First-principles data

formula, space group, system, theory, computed band gap [eV]
MnFe2ZnN, P4/mmm, +1% biaxial strain in the (110) plane, HSE06, 0.00